Computed values

We ran HSE06+rVV10 on r2SCAN+rVV10 geometries on lone Cd atom on a substrate-free h-BN monolayer having a single vacancy at an N site (remark: the same calculation in r2SCAN+rVV10 missed its lab check) and found that its binding energy (at its deepest site, against the free atom, positive if bound) is 0.41 eV, its energy relative to the free atom (at the transition state for passing through) is 4.50 eV, its energy relative to an adatom on the pristine sheet (at its deepest site) is -0.25 eV and its energy relative to an adatom on the pristine sheet (at the transition state for passing through) is 4.67 eV.
We ran RPBE on rescaled r2SCAN geometries on a pair of substitutional Mo and F atoms on the Cu sublattice of Cu (Fm$\bar{3}$m, cubic) (108-site supercell, pair separation 2.10 Å, lattice-site separation 2.53 Å, 4 common host neighbors) (remark: the same calculation in r2SCAN missed its lab check on indium's pairs in Cu and Ag) and found that its binding energy (positive if they attract) is 0.197 eV.
When one In atom on free-standing monolayer 1H-WSe2 with O in place of one Se of the upper face is calculated with rev-vdW-DF2 on r2SCAN+rVV10 geometries (remark: the same calculation in r2SCAN+rVV10 missed its lab check), the binding energy (at its deepest site, against the free atom, positive if bound) is 1.15 eV, the energy relative to the free atom (at the transition state for passing through) is 4.69 eV, the energy relative to an adatom on the pristine sheet (at its deepest site) is -0.43 eV and the energy relative to an adatom on the pristine sheet (at the transition state for passing through) is 5.40 eV.
When lone manganese atom on a free-standing one-layer 1T-SnS$_2$ membrane with two S vacancies, one in each face and as near each other as possible is calculated with RPBE on r2SCAN+rVV10 geometries (remark: the same calculation in r2SCAN+rVV10 missed its lab check; a lower state that displaces an atom of the sheet isn't counted), the binding energy (at its deepest site, against the free atom, positive if bound) is 3.18 eV and the energy relative to an adatom on the pristine sheet (at its deepest site) is -0.35 eV.
When one Pt atom on free-standing monolayer 1H-NbS2 with one S vacancy in the upper face is calculated with rev-vdW-DF2 (remark: the same calculation in r2SCAN+rVV10 missed its lab check), the binding energy (at its deepest site, against the free atom, positive if bound) is 5.78 eV, the energy relative to the free atom (at the transition state for passing through) is -3.52 eV, the energy relative to bulk Pt (at its deepest site) is 0.13 eV, the energy relative to bulk Pt (at the transition state for passing through) is 2.39 eV, the energy relative to an adatom on the pristine sheet (at its deepest site) is -1.51 eV and the energy relative to an adatom on the pristine sheet (at the transition state for passing through) is 0.75 eV.
We ran rev-vdW-DF2 on r2SCAN+rVV10 geometries on Sn adatom on free-standing O-doped 1H-MoS$_2$ monolayer (one upper-face S replaced by O) (remark: the same calculation in r2SCAN+rVV10 missed its lab check) and found that its binding energy (at its deepest site, against the free atom, positive if bound) is 1.41 eV, its energy relative to the free atom (at the transition state for passing through) is 4.53 eV, its energy relative to an adatom on the pristine sheet (at its deepest site) is -0.20 eV and its energy relative to an adatom on the pristine sheet (at the transition state for passing through) is 5.74 eV.
When the N_Ni–O_Ni defect pair, with both N and O off-center, in NiAl (Pm$\bar{3}$m, cubic) (CsCl-type host, supercell of 108 lattice sites, solutes separated by 4.30 Å and their sites by 4.96 Å, no host atom neighbouring both, N surrounded by 4 Al and 1 Ni, O by 3 Al and 1 Ni) is calculated with PBEsol on rescaled r2SCAN geometries (remark: not checked against measurements; may include binding to the vacancies beside the guests; the interaction reaches far, so further shells and periodic images may matter), the binding energy (positive if they attract) is 0.113 eV.
We ran HSE06+rVV10 on r2SCAN+rVV10 geometries on Li adatom on a free-standing 1H-MoS$_2$ monolayer with a V_S2 column vacancy (top and bottom S of the same column missing) (remark: the same calculation in r2SCAN+rVV10 missed its lab check) and found that its binding energy (at its deepest site, against the free atom, positive if bound) is 2.81 eV and its energy relative to an adatom on the pristine sheet (at its deepest site) is -0.88 eV.
When one Hf atom on free-standing monolayer h-BN with a single B vacancy is calculated with HSE06+rVV10 on r2SCAN+rVV10 geometries (remark: the same calculation in r2SCAN+rVV10 missed its lab check), the binding energy (at its deepest site, against the free atom, positive if bound) is 12.93 eV, the energy relative to the free atom (at the transition state for passing through) is -10.67 eV, the energy relative to an adatom on the pristine sheet (at its deepest site) is -12.15 eV and the energy relative to an adatom on the pristine sheet (at the transition state for passing through) is -9.89 eV.
We ran RPBE on rev-vdW-DF2 geometries on one Al atom on free-standing monolayer 1H-TaS2 with one Ta vacancy (remark: the same calculation in r2SCAN+rVV10 missed its lab check) and found that its binding energy (at its deepest site, against the free atom, positive if bound) is 6.61 eV, its energy relative to the free atom (at the transition state for passing through) is -6.56 eV, its energy relative to an adatom on the pristine sheet (at its deepest site) is -3.70 eV and its energy relative to an adatom on the pristine sheet (at the transition state for passing through) is -3.66 eV.
We ran rev-vdW-DF2 on r2SCAN+rVV10 geometries on single Na atom on freestanding pristine monolayer GaS (remark: the same calculation in r2SCAN+rVV10 missed its lab check) and found that its binding energy (at its deepest site, against the free atom, positive if bound) is 0.76 eV and its energy relative to the free atom (at the transition state for passing through) is 1.53 eV.
We ran r2SCAN on the complex formed by two interstitial carbon atoms in Ir (Fm$\bar{3}$m, cubic) (108 atoms in the defect-free supercell) (remark: not checked against measurements; may not be converged with the k-mesh) and found that its binding energy (of the most stable configuration found, positive if they attract) is -0.038 eV.
We ran r2SCAN+rVV10 on lone Fe adatom on a suspended h-BN sheet, one layer thick, with a tetravacancy of one N and its three neighbours, its 6 edge atoms replaced by O (remark: this method missed its lab check) and found that its binding energy (at its deepest site, against the free atom, positive if bound) is 0.61 eV, its energy relative to the free atom (at the transition state for passing through) is 0.11 eV, its energy relative to bulk Fe (at its deepest site) is 4.27 eV, its energy relative to bulk Fe (at the transition state for passing through) is 5.00 eV, its energy relative to an adatom on the pristine sheet (at its deepest site) is -0.22 eV and its energy relative to an adatom on the pristine sheet (at the transition state for passing through) is 0.51 eV.
When isolated Sb atom on a suspended pristine 1T-HfSe$_2$ monolayer is calculated with rev-vdW-DF2 on r2SCAN+rVV10 geometries (remark: the same calculation in r2SCAN+rVV10 missed its lab check; may not be converged), the binding energy (at its deepest site, against the free atom, positive if bound) is 0.79 eV and the energy relative to the free atom (at the transition state for passing through) is 1.57 eV.
When one Zn atom on a free-standing 1H-WS$_2$ sheet missing one complete WS_6 trigonal prism is calculated with rev-vdW-DF2 on r2SCAN+rVV10 geometries (remark: the same calculation in r2SCAN+rVV10 missed its lab check; the empty opening is metastable), the binding energy (at its deepest site, against the free atom, positive if bound) is 3.77 eV and the energy relative to an adatom on the pristine sheet (at its deepest site) is -3.63 eV.
When single K atom on free-standing ML 1H-WS$_2$ with an in-plane S divacancy, both vacancies in the top face at adjacent sites is calculated with r2SCAN+rVV10 (remark: this method missed its lab check), the binding energy (at its deepest site, against the free atom, positive if bound) is 2.90 eV, the energy relative to the free atom (at the transition state for passing through) is 7.07 eV, the energy relative to bulk K (at its deepest site) is -1.98 eV, the energy relative to bulk K (at the transition state for passing through) is 7.99 eV, the energy relative to an adatom on the pristine sheet (at its deepest site) is -1.42 eV and the energy relative to an adatom on the pristine sheet (at the transition state for passing through) is 8.55 eV.
When one W atom adsorbed on freestanding graphene with an SW defect is calculated with rev-vdW-DF2 on r2SCAN+rVV10 geometries (remark: the same calculation in r2SCAN+rVV10 missed its lab check), the binding energy (at its deepest site, against the free atom, positive if bound) is 3.66 eV, the energy relative to the free atom (at the transition state for passing through) is -0.63 eV, the energy relative to an adatom on the pristine sheet (at its deepest site) is -2.98 eV and the energy relative to an adatom on the pristine sheet (at the transition state for passing through) is 0.05 eV.
We ran rev-vdW-DF2 on r2SCAN+rVV10 geometries on one Ag adatom on free-standing monolayer h-BN with a four-atom hole (one N and its three neighbours) whose 6 rim atoms each carry one H (remark: the same calculation in r2SCAN+rVV10 missed its lab check) and found that its binding energy (at its deepest site, against the free atom, positive if bound) is 0.24 eV, its energy relative to the free atom (at the transition state for passing through) is 0.96 eV, its energy relative to an adatom on the pristine sheet (at its deepest site) is -0.07 eV and its energy relative to an adatom on the pristine sheet (at the transition state for passing through) is 1.14 eV.
We ran rev-vdW-DF2 on r2SCAN+rVV10 geometries on isolated V atom on a suspended pristine 1H-MoTe$_2$ monolayer (remark: the same calculation in r2SCAN+rVV10 missed its lab check) and found that its binding energy (at its deepest site, against the free atom, positive if bound) is 4.52 eV and its energy relative to the free atom (at the transition state for passing through) is -1.14 eV.
When one Ir atom on free-standing graphene with a divacancy whose 4 rim atoms each carry one H is calculated with rev-vdW-DF2 on r2SCAN+rVV10 geometries (remark: the same calculation in r2SCAN+rVV10 missed its lab check; a lower state that displaces an atom of the sheet isn't counted), the binding energy (at its deepest site, against the free atom, positive if bound) is 4.27 eV and the energy relative to an adatom on the pristine sheet (at its deepest site) is -2.76 eV.
We ran RPBE on r2SCAN+rVV10 geometries on one Ni atom on a suspended 1H-MoS$_2$ monolayer having a single upper-face S vacancy, with 2% biaxial tensile strain (remark: the same calculation in r2SCAN+rVV10 missed its lab check) and found that its binding energy (at its deepest site, against the free atom, positive if bound) is 3.70 eV, its energy relative to the free atom (at the transition state for passing through) is -0.26 eV, its energy relative to an adatom on the pristine sheet (at its deepest site) is -0.96 eV and its energy relative to an adatom on the pristine sheet (at the transition state for passing through) is 2.47 eV.
We ran HSE06+rVV10 on r2SCAN+rVV10 geometries on Ca adatom on a free-standing 1H-MoS$_2$ monolayer containing a single top-layer S vacancy (remark: the same calculation in r2SCAN+rVV10 missed its lab check) and found that its binding energy (at its deepest site, against the free atom, positive if bound) is 4.22 eV and its energy relative to an adatom on the pristine sheet (at its deepest site) is -2.67 eV.
When the Al–Al solute pair (both atoms on Mo lattice sites) in Mo (Im$\bar{3}$m, cubic) (108 atoms in the defect-free supercell) is calculated with r2SCAN (remark: this method missed its lab check on indium's pairs in Cu and Ag; may not be converged with the k-mesh), the binding energy (of the most stable configuration found, positive if they attract) is 0.028 eV.
We ran rev-vdW-DF2 on r2SCAN+rVV10 geometries on lone Ni atom on a one-layer-thick, defect-free h-BN membrane without a substrate (remark: the same calculation in r2SCAN+rVV10 missed its lab check) and found that its binding energy (at its deepest site, against the free atom, positive if bound) is 1.11 eV and its energy relative to the free atom (at the transition state for passing through) is 4.05 eV.
We ran HSE06+rVV10 on r2SCAN+rVV10 geometries on Bi adatom on a free-standing 1H-WS$_2$ monolayer containing a single top-layer S vacancy (remark: the same calculation in r2SCAN+rVV10 missed its lab check) and found that its binding energy (at its deepest site, against the free atom, positive if bound) is 3.12 eV, its energy relative to the free atom (at the transition state for passing through) is 6.21 eV, its energy relative to an adatom on the pristine sheet (at its deepest site) is -2.80 eV and its energy relative to an adatom on the pristine sheet (at the transition state for passing through) is 6.53 eV.
When the H-graphene system (single atom, defect-free sheet, no substrate) is calculated with HSE06-D3(BJ) on r2SCAN+rVV10 geometries (remark: barely checked against measurements), the binding energy (at its deepest site, against the free atom, positive if bound) is 0.77 eV and the energy relative to ½ H2 (at its deepest site) is 1.49 eV.
We ran RPBE on r2SCAN+rVV10 geometries on a lone V atom on a free-standing graphene membrane with a 21.8° tilt grain boundary consisting of pentagons and heptagons (remark: the same calculation in r2SCAN+rVV10 missed its lab check) and found that its binding energy (at its deepest site, against the free atom, positive if bound) is 1.33 eV, its energy relative to the free atom (at the transition state for passing through) is 2.54 eV, its energy relative to an adatom on the pristine sheet (at its deepest site) is -0.67 eV and its energy relative to an adatom on the pristine sheet (at the transition state for passing through) is 3.20 eV.
When a pair of substitutional titanium (replacing aluminum) and interstitial hydrogen atoms in CuAl$_2$ (I4/mcm, tetragonal) (θ phase structure, 96-site supercell, 1.87 Å apart, sharing 2 host neighbours, H beside 2 Al) is calculated with r2SCAN (remark: not checked against measurements; the interaction reaches far, so further shells and periodic images may matter), the binding energy (positive if they attract) is 0.172 eV.
We ran r2SCAN+rVV10 on isolated Zn atom on a suspended pristine 1T-PtSe$_2$ monolayer (remark: this method missed its lab check; may not be converged) and found that its binding energy (at its deepest site, against the free atom, positive if bound) is 0.89 eV, its energy relative to the free atom (at the transition state for passing through) is 1.17 eV, its energy relative to bulk Zn (at its deepest site) is 0.80 eV and its energy relative to bulk Zn (at the transition state for passing through) is 2.86 eV.
When one Au atom on free-standing pristine monolayer 1H-MoS2, at 2% biaxial tension is calculated with HSE06+rVV10 on r2SCAN+rVV10 geometries (remark: the same calculation in r2SCAN+rVV10 missed its lab check), the binding energy (at its deepest site, against the free atom, positive if bound) is 0.81 eV and the energy relative to the free atom (at the transition state for passing through) is 3.10 eV.
When one Pb atom on a free-standing 1H-MoS$_2$ sheet missing one complete MoS_6 trigonal prism is calculated with RPBE on r2SCAN+rVV10 geometries (remark: the same calculation in r2SCAN+rVV10 missed its lab check; the empty opening is metastable), the binding energy (at its deepest site, against the free atom, positive if bound) is 5.91 eV and the energy relative to an adatom on the pristine sheet (at its deepest site) is -5.31 eV.
We ran HSE06+rVV10 on r2SCAN+rVV10 geometries on a single Sr adatom on free-standing graphene with a divacancy whose reconstruction gives three five-membered and three seven-membered rings (remark: the same calculation in r2SCAN+rVV10 missed its lab check) and found that its binding energy (at its deepest site, against the free atom, positive if bound) is 3.35 eV, its energy relative to the free atom (at the transition state for passing through) is 6.84 eV, its energy relative to an adatom on the pristine sheet (at its deepest site) is -2.34 eV and its energy relative to an adatom on the pristine sheet (at the transition state for passing through) is 7.86 eV.